⅔ CH3 + ⅓ SiH3 on Ge(111) at +0.5% strain was studied in our DFT code (r²SCAN), where its ionisation potential Ip equals 3.96 eV.
Within HSE06, ⅓ Br + ⅓ F + ⅓ N on Ge(111) is found to have an ionisation potential Ip of 6.15 eV and a χ of 5.40 eV.
Within HSE06, +2.5%-strained Si(111) with a mixed 2:1 H/I termination is found to have an ionisation potential Ip of 5.34 eV and a χ of 4.38 eV.
diamond (111) with mixed Cl/F/H termination (1/3 ML each) under +1.5% strain was studied in our DFT code (r²SCAN), where its ionisation potential Ip equals 6.23 eV and its χ equals 1.96 eV.
Within VASP (HSE06), ⅓ CN + ⅓ F + ⅓ P on the C face of 3C-SiC(111) at +1% strain is found to have an ionisation potential Ip of 9.86 eV and a χ of 7.68 eV.
⅓ CH3 + ⅓ F + ⅓ H on Si(111) at −3% strain was studied in VASP (HSE06), where its ionisation potential Ip equals 4.83 eV and its χ equals 4.03 eV.
Within our DFT code (r²SCAN), Si-polar 3C-SiC(111) with adsorbed chlorine is found to have an ionisation potential Ip of 6.89 eV and a χ of 5.18 eV.
Within VASP (HSE06), ⅓ F + ⅓ H + ⅓ NC on diamond (111) is found to have an ionisation potential Ip of 9.22 eV and a χ of 3.91 eV.
+1% strained Si(111) with a mixed 2:1 I/OH termination was studied in VASP (HSE06), where its ionisation potential Ip equals 5.42 eV.
Cl/NC-modified Si(111) (θ_Cl = 2/3, θ_NC = 1/3) was studied in VASP (HSE06), where its ionisation potential Ip equals 7.14 eV and its χ equals 5.97 eV.